HSE06+D3(BJ) gives ScCl (scandium(I) chloride) in R-3m a computed band gap of 0.0 eV.
r²SCAN+rVV10 gives a (100)-oriented surface of thallium copper bismuth chloride (TlCuBiCl6) in C2 (13.8 Å thick film) a VBM depth below vacuum of 7.0 eV.
PBEsol predicts that a (001)-oriented surface of K2NiF4-type potassium tetrafluorocobaltate(II) (6.5 Å thick film) has a DOS within ~0.2 eV of EF of 0.704 states/eV per atom, a DOS spin polarization near EF of -99.97 % and a maximum local spin moment of 2.611 μB.
PET-OMat-S (machine-learned potential) predicts that a (110)-oriented surface of intermetallic CaYAuAg in F-43m (7.6 Å thick film) has an E_surf of 0.7 J m⁻².